First-principles data

- a-Se<sub>50</sub>Si<sub>20</sub>S<sub>16</sub>Ge<sub>14</sub>: r²SCAN with HSE06's shift (remark: a learned potential made the glass) real part of the refractive index at 1550 nm 2.173
- amorphous As19S44Se37: r²SCAN with HSE06's shift (remark: a learned potential made the glass) real part of the refractive index at 1550 nm 2.448
- a-Ge<sub>0.5</sub>Sb<sub>0.2</sub>Te<sub>0.3</sub>: r²SCAN with HSE06's shift (remark: a learned potential made the glass) real part of the refractive index at 1550 nm 5.008
- a-As<sub>40</sub>Te<sub>33</sub>Se<sub>27</sub>: r²SCAN with HSE06's shift (remark: a learned potential made the glass) real part of the refractive index at 1550 nm 3.668
- a-Se<sub>68</sub>Ga<sub>27</sub>Ge<sub>5</sub>: r²SCAN with HSE06's shift (remark: a learned potential made the glass) real part of the refractive index at 1550 nm 2.570
- a-Te<sub>49</sub>Ge<sub>33</sub>S<sub>18</sub>: r²SCAN with HSE06's shift (remark: a learned potential made the glass) real part of the refractive index at 1550 nm 3.754
- a-Te<sub>50</sub>S<sub>31</sub>Si<sub>19</sub>: r²SCAN with HSE06's shift (remark: a learned potential made the glass) real part of the refractive index at 1550 nm 3.116
- a-Se<sub>57</sub>Sb<sub>28</sub>Ge<sub>10</sub>Te<sub>5</sub>: r²SCAN with HSE06's shift (remark: a learned potential made the glass) real part of the refractive index at 1550 nm 3.018
- amorphous Ga30Se70: r²SCAN with HSE06's shift (remark: a learned potential made the glass) real part of the refractive index at 1550 nm 2.650
- a-Se<sub>72</sub>Ge<sub>28</sub>: r²SCAN with HSE06's shift (remark: a learned potential made the glass) real part of the refractive index at 1550 nm 2.457
- a-Se<sub>45</sub>Ga<sub>28</sub>As<sub>22</sub>In<sub>5</sub>: r²SCAN with HSE06's shift (remark: a learned potential made the glass) real part of the refractive index at 1550 nm 2.888
- a-Te<sub>55</sub>Ge<sub>40</sub>Se<sub>5</sub>: r²SCAN with HSE06's shift (remark: a learned potential made the glass) real part of the refractive index at 1550 nm 4.421
- a-Ge<sub>35</sub>Te<sub>33</sub>Sb<sub>32</sub>: r²SCAN with HSE06's shift (remark: a learned potential made the glass) real part of the refractive index at 1550 nm 5.384
- a-Sb<sub>32</sub>Se<sub>30</sub>Ge<sub>25</sub>Ga<sub>13</sub>: r²SCAN with HSE06's shift (remark: a learned potential made the glass) real part of the refractive index at 1550 nm 4.600
- a-Sb<sub>0.5</sub>Te<sub>0.5</sub>: r²SCAN with HSE06's shift (remark: a learned potential made the glass) real part of the refractive index at 1550 nm 5.247
- a-Te<sub>50</sub>Ge<sub>26</sub>Se<sub>24</sub>: r²SCAN with HSE06's shift (remark: a learned potential made the glass) real part of the refractive index at 1550 nm 3.628
- a-Se<sub>94</sub>Ge<sub>6</sub>: r²SCAN with HSE06's shift (remark: a learned potential made the glass) real part of the refractive index at 1550 nm 2.602
- a-Sb<sub>40</sub>Se<sub>36</sub>Te<sub>24</sub>: r²SCAN with HSE06's shift (remark: a learned potential made the glass) real part of the refractive index at 1550 nm 3.918
- a-Se<sub>68</sub>As<sub>27</sub>Ge<sub>5</sub>: r²SCAN with HSE06's shift (remark: a learned potential made the glass) real part of the refractive index at 1550 nm 2.729
- a-Te<sub>39</sub>Sb<sub>25</sub>Se<sub>25</sub>Ge<sub>11</sub>: r²SCAN with HSE06's shift (remark: a learned potential made the glass) real part of the refractive index at 1550 nm 4.022
- a-S<sub>50</sub>Ga<sub>20</sub>Ge<sub>16</sub>Se<sub>14</sub>: r²SCAN with HSE06's shift (remark: a learned potential made the glass) real part of the refractive index at 1550 nm 2.262
- a-As<sub>50</sub>Te<sub>30</sub>Sn<sub>15</sub>Sb<sub>5</sub>: r²SCAN with HSE06's shift (remark: a learned potential made the glass) real part of the refractive index at 1550 nm 5.376
- amorphous Ge16Te64S20: r²SCAN with HSE06's shift (remark: a learned potential made the glass) real part of the refractive index at 1550 nm 4.181
- a-Sb<sub>60</sub>S<sub>24</sub>Si<sub>9</sub>Te<sub>7</sub>: r²SCAN with HSE06's shift (remark: a learned potential made the glass) real part of the refractive index at 1550 nm 5.031
- amorphous Sb39Ga21Te40: r²SCAN with HSE06's shift (remark: a learned potential made the glass) real part of the refractive index at 1550 nm 4.552
- a-As<sub>46</sub>Te<sub>30</sub>Ge<sub>24</sub>: r²SCAN with HSE06's shift (remark: a learned potential made the glass) real part of the refractive index at 1550 nm 4.209
- a-Te<sub>50</sub>S<sub>32</sub>Ga<sub>18</sub>: r²SCAN with HSE06's shift (remark: a learned potential made the glass) real part of the refractive index at 1550 nm 4.029
- a-Sb<sub>35</sub>Se<sub>33</sub>Te<sub>22</sub>Ge<sub>10</sub>: r²SCAN with HSE06's shift (remark: a learned potential made the glass) real part of the refractive index at 1550 nm 3.900
- a-S<sub>50</sub>Se<sub>35</sub>Ge<sub>15</sub>: r²SCAN with HSE06's shift (remark: a learned potential made the glass) real part of the refractive index at 1550 nm 2.240
- a-Se<sub>45</sub>Sb<sub>40</sub>Te<sub>15</sub>: r²SCAN with HSE06's shift (remark: a learned potential made the glass) real part of the refractive index at 1550 nm 3.790
- a-S<sub>38</sub>Te<sub>30</sub>Ge<sub>20</sub>Si<sub>12</sub>: r²SCAN with HSE06's shift (remark: a learned potential made the glass) real part of the refractive index at 1550 nm 2.860
- amorphous As40Sb25Te35: r²SCAN with HSE06's shift (remark: a learned potential made the glass) real part of the refractive index at 1550 nm 4.939